First-principles data

compound  space group  case  functional  remark  result
reaction Cu(hfac)(vtms)* → Cu(vtms)* + hfac* on Al-terminated θ-CuAl2(001) precovered with 21.9 Cu per nm²  -  1.83 nm² cell, hfac: hexafluoroacetylacetonate, vtms: vinyltrimethylsilane, SiC5H12  harmonic transition-state theory on rev-vdW-DF2  this method missed its lab check on clean surfaces' barriers; the surface itself rearranges; the layer rearranges into a lower form than its reference; it may split as it lands; the saddle has no imaginary mode on a rigid slab; counts from the reactant's rearranged layer; the layer is metastable; may be too fast, as any rise to the separated fragments isn't counted  log10 k_fwd (s⁻¹) at 200 °C 11.4; log10 k_fwd (s⁻¹) at 300 °C 11.6; log10 k_fwd (s⁻¹) at 400 °C 11.7
RP-structured Sr3Ti2O7  -  (001) film clamped to the lattice of SrMoO3, space group Cmc21, the ideal Ruddlesden-Popper cell's axes a ≤ b  GGA-PBEsol  not checked against measurements; functionals give different space groups; the cell is polar, so this may be a frozen ferroelectric's response  formal-charge ionic polarization 13.1 μC/cm2
orthorhombic TiSi2  #70  hydrogen interstitial (H_i), at 1 bar H2, assuming no compound formation  r²SCAN  not checked against measurements  log10 of the hydrogen solubility (atoms per host atom) at 100 °C -10.9; log10 of the hydrogen solubility (atoms per host atom) at 400 °C -7.5; log10 of the hydrogen solubility (atoms per host atom) at 800 °C -5.9
Mg solute atom in the Σ9 (221)/[1-10] symmetric tilt GB of face-centred cubic Cu  -  solute concentration at the boundary of 1 atom/0.77 nm²  GGA-PBEsol  only its sign in r2SCAN was checked against measurements  Rice-Wang change in work of separation per solute atom, solute at its most stable site on either fracture surface (negative if embrittling) -0.46 eV
Mg/Nb-substituted SrHfO3 in the perovskite structure (1 Hf-site Mg and 2 Hf-site Nb per 8 f.u.)  -  lowest arrangement found, stress-free, space group P-1, pseudocubic axes a ≤ b ≤ c, single domain at 0 K and fixed strain  GGA-PBEsol  not checked against measurements  effective k value along a over ±1 MV/cm 40.3; dielectric polarisation induced along a by a 1 MV cm⁻¹ field 3.48 μC/cm2; energy storage density at 1 MV/cm along the a axis 1.73 J/cm³
the aqueous oxidation of the Ge-H bond of GeH(SiH3)2-H (a cluster model of SiGe) by peracetic acid  -  3 further explicit waters, etchant at 1 mol/L, one-step oxidation  PBE0-D3(BJ)/SMD//B3LYP-D4  this method missed its lab check; the change with temperature is unreliable; B3LYP-D4 and ωB97M-V disagree, so the saddle may be misplaced; ωB97M-V's barriers for Ge and SiGe are far above those from measured etch rates  log10 of the Eyring rate constant per bond (s⁻¹) at 80 °C and 1 M etchant -3.5
Al in place of Hf paired with a vacancy of O at the 180° domain wall on (110) in polar orthorhombic (Pca21) Hf0.5Zr0.5O2  -  with the tetragonal pattern reversed and the polar layers in register, cations ordered in planes that alternate along c, charge +1, defect at (0, 0, 0) and (0.25, -0.25, 0.25) of the non-polar parent's cell, 3-fold O site, one defect per 74 Å² of wall, wall moving with oxygen crossing the cation plane  r²SCAN on r²SCAN+rVV10 geometries  not checked against measurements; depends on the cell's width; an upper bound; uncorrected for its images' field, which can attract the wall  energy barrier for the domain wall to step through the defect in the easier direction 0.211 eV; energy barrier for the domain wall to step through the defect in the harder direction 0.802 eV; largest overall uphill energy for the domain wall to get past the defect, easier of the two directions 0.929 eV; overall activation energy for the domain wall to cross the defect, harder direction 0.929 eV
amorphous indium gallium zinc oxide with an atomic ratio of In:Ga:Zn = 2:1:3  -  O atom (bonded to 2 In and 3 Zn; to 2 In and 2 Zn without the defect; 3.07 Å from the defect) at an O vacancy holding two H (charge 0; as two H on metals; the missing O was bonded to 1 In and 2 Zn; nearest metals Zn at 2.2 Å, In at 2.2 Å, Zn at 2.4 Å, In at 2.9 Å and Zn at 3.2 Å)  r²SCAN  such values missed their lab check; a learned potential made the glass; the sign means little, as η is near 1  ¹⁷O quadrupolar coupling constant C_Q -2.01 MHz; ηQ 0.91
zinc-blende InP  F-43m  Li on In's site  r²SCAN+rVV10 with HSE06 band edges  a further charge may be stable  maximum stable charge state 0.00 e; lower end of the stable charge-state range -2 e
substrate-free 1L 2H-MoTe2 containing an intralayer Co interstitial  -  -  HSE06  the spin is unsure; such sites, shapes and spins missed their lab check  total magnetic moment (spin only) in charge state -1 4 Bohr magnetons; total magnetic moment (spin only) in charge state -2 3 Bohr magnetons
diamond cubic Si  Fd-3m  Gd on Si's site  r²SCAN with HSE06 band edges  this method missed its lab check  maximum stable charge state 1 e; lower end of the stable charge-state range -1 e
MoOCl4 on the Si-terminated tetragonal MoSi2(112) surface at an initial O coverage of 12.1 atoms/nm²  -  A = 1.24 nm²  r²SCAN+rVV10//rev-vdW-DF2  the same calculation in rev-vdW-DF2 missed its lab check on clean surfaces; the surface itself rearranges; an adsorbed state may be short-lived; it may split as it lands; the layer has a lower arrangement that the search missed; may include a further rebuilding of the surface  adsorption energy (negative values indicate binding) -2.37 eV